{"formula": "monoclinic Hf2CN", "sg": "C2/m, No. 12", "xc": "DFT-PBEsol", "remark": "doubtful: it includes the strain energy of another functional's geometry", "energy of formation [eV per atom]": -1.61}
{"formula": "monoclinic Hf2TiVO8 (hafnium titanium vanadium oxide)", "sg": "Cm, No. 8", "xc": "DFT-PBEsol", "energy of formation [eV per atom]": -3.15}